Ho<sub>2</sub>RuB<sub>6</sub> [Pbam] / r2SCAN / interband ε2 (0.5 eV): 13 / interband ε2 (0.75 eV): 8.2 / interband ε2 (1 eV): 12 / interband ε2 (1.25 eV): 13 / interband ε2 (1.5 eV): 16 / interband ε2 (2 eV): 18
SnCr$_2$MnO$_6$ [R3] / r2SCAN+U / mean electron effective mass: 1.70 m_e
AgIn2S3Cl [R-3m] / r2SCAN / electron mass (in the ab plane): 0.17 m_e / electron mass (along c): 0.29 m_e
caesium hexafluoroiridate(IV) [P$\bar{3}$m1] / r2SCAN / distance to the next valence band of its spin: 0.00 eV